crystal; symmetry; functional; result
potassium strontium rhodium oxide K3Sr2RhO6; C2/m, monoclinic; HSE06 hybrid DFT; calculated least direct gap 1.71 eV
C7H12N2O6; P2_1, monoclinic; HSE06 hybrid DFT; "calculated least direct gap 3.89 eV; calculated band gap with spin-orbit coupling 3.89 eV"
palladium iridium oxide PdIr2O6; P321, trigonal; HSE06 hybrid DFT; calculated least direct gap 1.11 eV
ruthenium oxide Ru2O5; C2/m, monoclinic; HSE06 hybrid DFT; calculated least direct gap 2.01 eV
NpSeF; P-6m2; HSE06 hybrid DFT; calculated least direct gap 1.42 eV
Li3Ta3TeO12; P1, triclinic; r2SCAN meta-GGA; "calculated least direct gap 3.18 eV; calculated band gap with spin-orbit coupling 3.13 eV"
potassium tin bromide K6SnBr8; R-3, rhombohedral; r2SCAN+rVV10; "calculated least direct gap 3.81 eV; calculated band gap with spin-orbit coupling 3.61 eV"
SrS3O10; P21/c; HSE06 hybrid DFT; "calculated least direct gap 7.22 eV; calculated band gap with spin-orbit coupling 7.22 eV"
Au2SCl2; P-1, triclinic; HSE06 hybrid DFT; "calculated least direct gap 1.21 eV; calculated band gap with spin-orbit coupling 0.52 eV; calculated least direct gap with spin-orbit coupling 1.22 eV"
cesium calcium protactinium selenide Cs2CaPaSe4; P2/m, monoclinic; HSE06 hybrid DFT; calculated least direct gap 2.09 eV
strontium tantalum vanadium oxide Sr2TaVO6; I4/m, tetragonal; HSE06 hybrid DFT; "calculated least direct gap 2.12 eV; calculated band gap with spin-orbit coupling 2.06 eV"
potassium niobium oxide; P4mm, tetragonal; HSE06 hybrid DFT; "calculated least direct gap 3.83 eV; calculated band gap with spin-orbit coupling 2.90 eV"
lithium barium rhenium nitride LiBa2ReN4; P2_1/m, monoclinic; HSE06 hybrid DFT; "calculated least direct gap 2.83 eV; calculated band gap with spin-orbit coupling 2.83 eV; calculated least direct gap with spin-orbit coupling 2.83 eV"
cesium strontium tin bromide Cs2SrSnBr6; P4/mmm, tetragonal; r2SCAN+rVV10; "calculated least direct gap 1.42 eV; calculated band gap with spin-orbit coupling 1.19 eV"
cesium sodium yttrium chloride CsNaYCl5; C2/c, monoclinic; HSE06 hybrid DFT; "calculated least direct gap 6.28 eV; calculated band gap with spin-orbit coupling 6.22 eV"
Sn2OF5; C2/m; HSE06 hybrid DFT; "calculated least direct gap 3.94 eV; calculated band gap with spin-orbit coupling 3.32 eV; calculated least direct gap with spin-orbit coupling 3.94 eV"
lithium hafnium vanadium oxide Li4HfVO6; C2, monoclinic; r2SCAN+U; "calculated least direct gap 1.46 eV; calculated band gap with spin-orbit coupling 1.42 eV"
sodium lithium scandium fluoride NaLiScF5; C2/c, monoclinic; HSE06 hybrid DFT; "calculated least direct gap 9.13 eV; calculated band gap with spin-orbit coupling 9.13 eV"
sodium lithium ruthenium chloride NaLiRuCl6; P-31c, trigonal; r2SCAN meta-GGA; calculated least direct gap 0.43 eV
BiPtAlO6; P-31c; HSE06 hybrid DFT; "calculated least direct gap 1.10 eV; calculated band gap with spin-orbit coupling 0.56 eV; calculated least direct gap with spin-orbit coupling 0.95 eV"
C8H2I3NO4Pb; P3_1, trigonal; HSE06 hybrid DFT; "calculated least direct gap 3.25 eV; calculated band gap with spin-orbit coupling 3.23 eV; calculated least direct gap with spin-orbit coupling 3.23 eV"
GdCdSbO; P4/nmm; HSE06 hybrid DFT; "calculated least direct gap 1.59 eV; calculated band gap with spin-orbit coupling 0.74 eV"
Ba2CrSbO6; Fm-3m, cubic; GW (G₀W₀@r2SCAN); "calculated least direct gap 2.66 eV; calculated band gap with spin-orbit coupling 2.65 eV; quasiparticle weight at valence top 0.72; quasiparticle weight at conduction bottom 0.76"
CH9Cl2N5; P2_1/c, monoclinic; r2SCAN+rVV10; calculated least direct gap 5.25 eV
C13H9N5O2; P-1, triclinic; r2SCAN+rVV10; calculated least direct gap 2.27 eV
mascagnite (ammonium sulphate); -; HSE06 hybrid DFT; "calculated least direct gap 7.15 eV; calculated band gap with spin-orbit coupling 7.14 eV"
Ba2SnOF6; Cc, monoclinic; HSE06 hybrid DFT; "calculated least direct gap 6.25 eV; calculated band gap with spin-orbit coupling 6.13 eV; calculated least direct gap with spin-orbit coupling 6.25 eV"
AgZrSi2O7; C2, monoclinic; HSE06 hybrid DFT; calculated least direct gap 2.18 eV
KNaCuBr4; P-1; HSE06 hybrid DFT; calculated least direct gap 1.86 eV
BaSb2Se4; Cmcm, orthorhombic; HSE06 hybrid DFT; "calculated least direct gap 0.41 eV; calculated band gap with spin-orbit coupling 0.27 eV; calculated least direct gap with spin-orbit coupling 0.27 eV"
indium plutonium vanadium chloride InPuVCl6; P-31c, trigonal; HSE06 hybrid DFT; calculated least direct gap 2.67 eV
Pu(TeO3)2; P21/c; HSE06 hybrid DFT; calculated least direct gap 2.84 eV